DFT results

With r2SCAN+rVV10, we obtain for a shorted BaTiO3-based FeCAP (P4mm phase, (001) orientation) with Au(001) electrodes (16 cation planes thick, ending in TiO2 below and BaO above, fcc Au strained to fit the film, abrupt single-domain model, polarized toward the top interface, at the interface that the polarization points toward) (remark: not checked against measurements) a distance from the film's outermost cations to the electrode's first plane of 3.20 Å, a buckling of the electrode's first plane of 0.13 Å, a Bader charge of the nearer half of the electrode of -1.74 e/nm², a mean Bader charge of the film's outermost O of -1.24 e and a greatest height of the film's O beyond its outermost cations of -0.16 Å. With r2SCAN+rVV10, we obtain for a polar o-phase (Pca21) ZrO2 (001) layer between two grounded Co-terminated CoSi2 (001) contacts (8 cation planes thick, fluorite-type CoSi2 strained to fit the film, abrupt single-domain model, polarization counted from cubic fluorite, at the interface that the polarization points toward) (remark: not checked against measurements; the film reconstructed here) a distance from the film's outermost cations to the electrode's first plane of 1.75 Å, a buckling of the electrode's first plane of 0.00 Å, a Bader charge of the nearer half of the electrode of -2.12 e/nm², a mean Bader charge of the film's outermost O of -1.28 e and a greatest height of the film's O beyond its outermost cations of -0.02 Å. With r2SCAN+rVV10, we obtain for a short-circuited metal-insulator-metal stack (metal: Mo(110), insulator: wurtzite Al0.67Sc0.33N(0001)) (8 cation planes thick, ordered alloy with zigzag chains of the rarer cation, bcc Mo strained to fit the film, abrupt single-domain model, with 1 N added for each outermost cation at its top interface, polarized toward the top interface, at the interface that the polarization points away from) (remark: not checked against measurements) a distance from the film's outermost cations to the electrode's first plane of 2.56 Å, a buckling of the electrode's first plane of 0.28 Å, a Bader charge of the nearer half of the electrode of 3.43 e/nm², a mean Bader charge of the film's outermost N of -2.01 e and a greatest height of the film's N beyond its outermost cations of 0.86 Å. Calculations on a P4mm PbTiO3(001) ferroelectric capacitor with SrO-terminated SrRuO3(001) top and bottom electrodes in short circuit (17 cation planes thick, ending in TiO2, at -3% biaxial strain, cubic perovskite SrRuO3 strained to fit the film, abrupt single-domain model, at the interface that the polarization points away from) with r2SCAN+rVV10 (remark: not checked against measurements) yield a distance from the film's outermost cations to the electrode's first plane of 2.34 Å, a buckling of the electrode's first plane of 0.48 Å, a Bader charge of the nearer half of the electrode of 3.49 e/nm², a mean Bader charge of the film's outermost O of -1.28 e and a greatest height of the film's O beyond its outermost cations of 0.42 Å. Calculations on the TiN/o-Hf0.5Zr0.5O2/TiN stack in short circuit ((001)-oriented Pca2_1 film, Ti-terminated (111) electrodes) (8 cation planes thick, ordered alloy, rock-salt TiN strained to fit the film, abrupt single-domain model, polarization counted from cubic fluorite, with 1/2 N added for each outermost cation at its top interface, polarized toward the top interface, at the interface that the polarization points toward) with r2SCAN+rVV10 (remark: not checked against measurements; the film reconstructed here) yield a distance from the film's outermost cations to the electrode's first plane of 2.65 Å, a buckling of the electrode's first plane of 0.26 Å, a Bader charge of the nearer half of the electrode of 9.42 e/nm², a mean Bader charge of the film's outermost N of -1.82 e, a mean Bader charge of the film's outermost O of -1.38 e and a greatest height of the film's N beyond its outermost cations of 1.30 Å. Calculations on the TaN/o-Hf0.5Zr0.5O2/TaN stack in short circuit ((001)-oriented Pca2_1 film, N-terminated (111) electrodes) (8 cation planes thick, ordered alloy, rock-salt TaN strained to fit the film, abrupt single-domain model, polarization counted from cubic fluorite, polarity named as it started, at the interface that the polarization points away from) with r2SCAN+rVV10 (remark: not checked against measurements; the film didn't stay uniform, so its phase and any polarization are only the starting ones; an electrode reconstructed; the film reconstructed here) yield a distance from the film's outermost cations to the electrode's first plane of 3.88 Å, a buckling of the electrode's first plane of 0.20 Å, a Bader charge of the nearer half of the electrode of 3.26 e/nm², a mean Bader charge of the film's outermost O of -1.26 e and a greatest height of the film's O beyond its outermost cations of 1.63 Å. Calculations on a shorted PbTiO3-based FeCAP (P4mm phase, (001) orientation) with Pt(001) electrodes (16 cation planes thick, ending in TiO2 below and PbO above, fcc Pt strained to fit the film, abrupt single-domain model, polarized away from the top interface, at the interface that the polarization points toward) with r2SCAN+rVV10 (remark: not checked against measurements) yield a distance from the film's outermost cations to the electrode's first plane of 2.02 Å, a buckling of the electrode's first plane of 0.03 Å, a Bader charge of the nearer half of the electrode of -1.67 e/nm², a mean Bader charge of the film's outermost O of -1.17 e and a greatest height of the film's O beyond its outermost cations of -0.30 Å. Calculations on a short-circuited metal-insulator-metal stack (metal: Pt(001), insulator: wurtzite AlN(0001)) (8 cation planes thick, fcc Pt strained to fit the film, abrupt single-domain model, at the interface that the polarization points away from) with r2SCAN+rVV10 (remark: not checked against measurements) yield a distance from the film's outermost cations to the electrode's first plane of 2.58 Å, a buckling of the electrode's first plane of 0.40 Å, a Bader charge of the nearer half of the electrode of 1.23 e/nm², a mean Bader charge of the film's outermost N of -1.95 e and a greatest height of the film's N beyond its outermost cations of 0.56 Å.